{"compound": "gas-phase ion-pair formation e⁻ + Ta(NtBu)F3 → TaF3⁻ + NtBu⁺ (rearranged) + e⁻", "method": "PBE0-D3(BJ)//ωB97X-D3(BJ)", "remark": "not checked against measurements", "E_th (thermochemical, 0 K) [eV]": 11.05}
{"compound": "the gas-phase ion-pair formation e⁻ + IrCp(C2H4)(CO) → IrCp(C2H4)⁻ + CO⁺ + e⁻", "method": "ωB97M-V//ωB97X-D3(BJ)", "remark": "not checked against measurements", "E_th (thermochemical, 0 K) [eV]": 15.79}
{"compound": "gas-phase electron-impact dissociative ionization GeH(OH)₂ + e⁻ → OH⁺ + GeH(OH) + 2e⁻", "method": "PBE0-D3(BJ)//ωB97X-D3(BJ)", "remark": "not checked against measurements", "E_th (thermochemical, 0 K) [eV]": 15.71}
{"compound": "gas-phase dissociative ionization e⁻ + Si(NEt2)(OMe)2 → Si(NEt2)(OMe) + OCH3⁺ (rearranged) + 2 e⁻", "method": "ωB97M-V//ωB97X-D3(BJ)", "remark": "not checked against measurements", "E_th (thermochemical, 0 K) [eV]": 9.76}
{"compound": "gas-phase dissociative ionization e⁻ + InMe(OAc) → InMe⁺ + OAc + 2 e⁻", "method": "PBE0-D3(BJ)//ωB97X-D3(BJ)", "remark": "not checked against measurements", "E_th (thermochemical, 0 K) [eV]": 10.06}
{"compound": "the gas-phase dissociative ionization e⁻ + NHSiMe3 → (CH3)3SiN + H⁺ + 2 e⁻", "system": "parent molecule: trimethylsilylaminyl radical", "method": "ωB97M-V//ωB97X-D3(BJ)", "remark": "not checked against measurements", "E_th (thermochemical, 0 K) [eV]": 17.52}
{"compound": "the gas-phase dissociative electron attachment e⁻ + HfClBr2 → HfClBr + Br⁻", "method": "PBE0-D3(BJ)//ωB97X-D3(BJ)", "remark": "not checked against measurements", "E_th (thermochemical, 0 K) [eV]": 1.30}
{"compound": "gas-phase ion-pair formation e⁻ + BHEt → BEt⁺ (rearranged) + H⁻ + e⁻", "method": "B2GP-PLYP-D3(BJ)//ωB97X-D3(BJ)", "remark": "not checked against measurements", "E_th (thermochemical, 0 K) [eV]": 11.14}